Crystal, Symmetry, expt., Method, Result
rhombohedral MoNa3O3F3, #146, -, r2SCAN, crystallographic density D_x 3.42 g/cc; energy relative to competing phases -22 meV atom⁻¹; E_coh per atom 4.64 eV per atom
monoclinic ZnMg2S3, #9, -, r2SCAN+rVV10, crystallographic density D_x 2.71 g/cc; energy relative to competing phases 50 meV atom⁻¹; E_coh per atom 3.83 eV per atom
Zn3SeS2, Imm2, -, r2SCAN, crystallographic density D_x 4.56 g/cc; energy relative to competing phases 6 meV atom⁻¹; E_coh per atom 3.07 eV per atom
alpha-Ta5Si3, I4/mcm, density = 13.06 g/cm³ (X-ray), r2SCAN, crystallographic density D_x 13.03 g/cc; energy relative to competing phases 52 meV atom⁻¹; E_coh per atom 7.30 eV per atom; DOS at E_F 0.41 per eV per atom